When K₄NaAt₅ [R3̄m] is calculated with PBEsol, the average electron effective mass is 0.24 m0.
We ran N12 on neutral platinum on the iron site in TiMnFePt intermetallic [F4̄3m] (supercell size: 32 atoms) and found that its electronic density of states near the Fermi level (within about 0.4 eV) is 0.755 states/eV per atom, its spin polarisation of the electronic states near the Fermi level is 2.43 %, its net spin magnetisation per cell is 39.07 Bohr magnetons and its maximum atom-resolved spin moment is 3.300 Bohr magnetons.